DFT results

Cu2RbCsF6 (I422)
functional: HSE
theoretical electronic band gap: 0.00 eV